Simulation summary

Formula; Space group; System; Theory; Remark; Isotropic hyperfine coupling constant of ¹⁷⁷Hf [MHz]; ¹⁷⁷Hf anisotropic hyperfine parameter b (A∥ = a + 2b) [MHz]
o-hafnium oxide; Pca2_1, No. 29; nearest-neighbor H_i–O_i pair, charge 0, spin 1/2, about C1 symmetry, nucleus: Hf with 7 O at 2.09 to 2.21 Å, 3.6 Å from the atom with the most spin; PBEsol on HSE06 geometries; "this charge is never the stable one; the electron may be partly the host's own; the isotropic part lacks core polarization"; -11.1; 0.74